Calculated properties

tetragonal La2ZrPd9 (space group #123), neutral native La interstitial, 24-atom cell
functional: r²SCAN
mean density of states in a window of roughly ±0.4 eV centred on EF: 0.292 states/eV per atom

tetragonal Zn4CdIn3Ga4 (space group #107)
functional: HSE
mean density of states in a window of roughly ±0.4 eV centred on EF: 0.340 states/eV per atom